Calculated properties

## cubic Ar (Im-3m, #229), at 2 GPa
r2SCAN+D3(BJ) results
remark: doubtful
hole effective mass (harmonic mean over directions): 1.870 m₀

## hexagonal Zr2SiC (P6_3/mmc, #194)
GGA-PBEsol results
formation energy per atom: -0.86 eV atom⁻¹